Calculated properties

compound & space group & case & functional & remark & formation energy [eV] \\
\hline
PdNi3Ga3Al & R3 & neutral Ni-on-Al antisite, 32-atom cell, from the pure elements & HSE06 & doubtful: it includes the strain energy of another functional's geometry & 2.43 \\
Hf$_{2}$Pt$_{9}$Sb (hafnium platinum antimonide) & P4/mmm & neutral Pt vacancy (site 1 of 4), 24-atom host supercell, chemical potentials taken from the elemental phases & r2SCAN & - & 0.49 \\